crystal, space group, theory, remark, highest phonon wavenumber at q = 0 (without LO–TO splitting) [cm^-1]
CuBaH3, Pm-3m, SevenNet-0 (machine-learned potential), without LO-TO splitting, 745